{"compound": "orthorhombic europium zinc phosphide Eu₂ZnP₂", "space_group": "Cmc2₁", "method": "r2SCAN", "Pugh's ratio B/G": 1.75, "longitudinal sound velocity v_L [km/s]": 3.98, "transverse sound velocity [km/s]": 2.26, "mean sound velocity v_m [km/s]": 2.52, "Θ_D [K]": 262, "minimum lattice contribution to the thermal conductivity [W/(m·K)]": 0.58}
{"compound": "rhombohedral intermetallic HgSnBi₂", "space_group": "R3̄m", "method": "r2SCAN+rVV10", "imaginary dielectric function ε_2 (interband only) at 0.5 eV": 124, "imaginary dielectric function ε_2 (interband only) at 0.75 eV": 43, "imaginary dielectric function ε_2 (interband only) at 1 eV": 72, "imaginary dielectric function ε_2 (interband only) at 1.25 eV": 54, "imaginary dielectric function ε_2 (interband only) at 1.5 eV": 27, "imaginary dielectric function ε_2 (interband only) at 2 eV": 14}
{"compound": "orthorhombic intermetallic Ca₂Au₃Ga₂", "space_group": "Cmcm", "method": "r2SCAN", "CIE 1976 lightness": 79, "color coordinate a*": 1, "CIELAB yellow-blue coordinate b*": 3, "CIELAB chroma": 3}
{"compound": "monoclinic intermetallic PdCu₄Zn", "space_group": "C2/m", "method": "r2SCAN", "real relative permittivity (n² − k²) at 633 nm": -11, "imaginary part of the relative permittivity at 633 nm": 11}